Calculations on O diffusion along the (11-21)[1-100] symmetric tilt grain boundary in hcp Ru with RPBE (remark: the same calculation in r2SCAN missed its lab check) yield an interstitial O migration energy along [1-100] of 0.87 eV and an interstitial O migration energy along [11-2-6] of 0.87 eV.